Simulation summary

formula & symmetry & theory & shear elastic modulus [GPa] & elastic modulus (E) [GPa] \\
\hline
Co6RhPd & Fm-3m, no. 225 & r2SCAN meta-GGA & 89 & 234 \\